DFT results

| Crystal | Space group | Case | Functional | Remark | Result | experimental value |
|---|---|---|---|---|---|---|
| Sr2AsBr | R-3m | +1.2% biaxial strain in the (0001) plane | vdW-DF-cx | - | theoretical smallest valence-to-conduction band gap at the same k-point 1.383 eV | - |
| F4Pd | Fdd2 | (001) biaxial strain, ε = +1.6% | GGA-PBEsol | without LO-TO splitting | highest phonon wavenumber at q = 0 (without LO–TO splitting) 658 cm⁻¹ | - |
| PtSSe | C2/m | (100) biaxial strain, ε = +1.2% | DD-RSH-CAM | - | theoretical smallest valence-to-conduction band gap at the same k-point 1.482 eV | - |
| IrP2Y | I-4m2 | - | PET-OMat-S (machine-learned potential) | - | lowest zone-center optical phonon frequency (negative if imaginary) 98.10 cm⁻¹ | - |
| YNbO4 | I41/amd | - | HSE06 | - | theoretical band-gap energy 5.64 eV | YNbO4 (C2/c): optical gap = 4.4 eV (luminescence excitation spectrum) |
| MgMn5SSe5 | Cm | - | GGA-PBEsol | not the ground state | mean atomic volume 18.1 A^3/atom | - |
| C2CsCu | P4/mmm | - | LDA | - | ΔHf 0.41 eV atom⁻¹ | - |
| NiSnO3 | R-3 | -2.25% uniaxial strain along [11-20] | vdW-DF2 | - | largest local spin magnetic moment μ_spin 1.587 Bohr magnetons; strain energy 4.699 meV atom⁻¹; axial stress under uniaxial loading (tensile positive) -3.813 GPa | - |
| As3In6NP2 | P3m1 | (0001) biaxial strain, ε = +1% | r²SCAN | - | theoretical band-gap energy 0.00 eV | - |
| Ta2WB2 | P4/mbm | - | GGA-PBEsol | - | mean atomic volume 12.0 A^3/atom | - |
| MoW | Cmme | - | LDA | - | theoretical band-gap energy 0.00 eV | - |
| Cu3FrS2 | P-3m1 | - | PET-MAD-S 1.6 (machine-learned potential) | doubtful: it relaxed to a cell whose proportions differ from the given one's by over 8% | VRH shear modulus G 6.03 GPa; polycrystalline Young's modulus (Hill) 15.55 GPa; elastic stiffness c11 20.44 GPa; elastic stiffness c12 5.06 GPa; elastic stiffness c13 10.30 GPa; elastic stiffness c33 18.84 GPa | - |
| AlInTe3 | P21/m | - | r²SCAN | - | theoretical smallest valence-to-conduction band gap at the same k-point 0.992 eV | - |
| InPt2Ti | Fm-3m | - | GGA-PBEsol | - | D(E) averaged from about 0.2 eV below to about 0.2 eV above EF 0.800 states/eV per atom; average vF 3.886 10⁵ m/s; elastic stiffness c11 181.5 GPa; elastic stiffness c12 195.2 GPa; elastic stiffness c44 44.64 GPa | - |
| BaMg2O3 | Immm | at a pressure of 4 GPa | r²SCAN+D3(BJ) | - | lowest zone-center optical phonon frequency (negative if imaginary) 125.3 cm⁻¹; relative permittivity εr (electronic contribution, averaged over directions) 3.551; zero-frequency electronic refractive index (directional average) 1.884 | - |
| As2Ga5Sb3 | I-4m2 | - | r²SCAN-L | doubtful: it includes the strain energy of another functional's geometry | ΔHf -0.27 eV atom⁻¹ | - |
| Nb2Ni3 | Immm | - | r²SCAN | - | lowest zone-center optical phonon frequency (negative if imaginary) 91.74 cm⁻¹ | - |
| CdF6Tl2Zn | P4/mmm | under biaxial strain of +2.4% in the (001) plane, other dimensions fixed | r²SCAN+SOC | - | strain energy 9.045 meV atom⁻¹; ⟨σ∥⟩ (tension positive) 3.615 GPa | - |
| BeLi2Si | F-43m | - | GGA-PBEsol | - | ΔHf -0.18 eV atom⁻¹ | - |
| NiPt5 | Amm2 | - | HSE06 | doubtful | mean atomic volume 14.9 A^3/atom | - |
| AgAlSe4Si | I-4 | - | GGA-PBEsol | - | Debye temperature from elastic constants 240.4 K | - |
| Ca2CoNPt | P4/mmm | - | r²SCAN | - | mean atomic volume 17.2 A^3/atom | - |
| Br2Cs2F4Ge | I4/mmm | - | GGA-PBEsol | - | relative permittivity εr (electronic contribution, averaged over directions) 2.367; zero-frequency electronic refractive index (directional average) 1.538; birefringence (ne − no) 0.055 | - |
| AlInNa2SSe3 | P1 | - | r²SCAN+SOC | - | electron band mass 0.28 m0 | - |